First-principles data

formula, case, method, remark, result
the aqueous cleavage of the Ge-Ge bond of Ge(GeH3)3-GeH3 (a cluster model of germanium) by water, "3 further explicit waters, in pure water, direct path with no adduct", ωB97M-V/SMD//B3LYP-D4, this method missed its lab check, "electronic energy ΔE of the prereaction complex referenced to the free reactants -25.9 kJ mol⁻¹; electronic energy of the first intermediate relative to the separated reactants (with the bond broken and a new group on the center) 129.0 kJ/mol; electronic energy of the second transition state (hydrogen transfer) with respect to the isolated reactants 130.1 kJ mol⁻¹; electronic energy of the second intermediate (bond cleaved, new group on the central atom) relative to the separated reactants 129.0 kJ mol⁻¹; electronic energy of TS3 (H transfer) relative to the separated reactants 129.6 kJ mol⁻¹; ΔE_elec of the product complex vs. separated reactants 10.6 kJ mol⁻¹"
"Si–Si bond-breaking reaction of NH4⁺/F⁻ with SiH2(SiH3)-SiH3, a cluster model for silicon, in water", "3 additional explicit water molecules, 1 M preassociated etchant, associative pathway", ωB97M-V/SMD//B3LYP-D4, this method missed its lab check, "electronic energy ΔE of the prereaction complex referenced to the free reactants -21.9 kJ mol⁻¹; electronic energy of the first transition state (Si-F bond formation) relative to the separated reactants 7.0 kJ mol⁻¹; ΔEel (separated reactants → INT1 adduct) -0.8 kJ mol⁻¹; electronic energy of the second intermediate (bond cleaved, new group on the central atom) relative to the separated reactants 39.1 kJ mol⁻¹; electronic energy of the third transition state relative to the separated reactants (Si-O forms and 2 H transfers) 62.6 kJ/mol; ΔE_elec of the product complex vs. separated reactants -85.1 kJ mol⁻¹"